DFT results

formula; symmetry; case; theory; result
ilmenite-type ZnSnO3; -; +0.75% shear strain between [11-20] and [0001]; PET-OMat-S (machine-learned potential); "energy relative to the unstrained cell 0.041 meV/atom; shear stress 0.147 GPa"
Rb2HgF6; Fm-3m, no. 225; -; r2SCAN meta-GGA; formation energy -1.92 eV per atom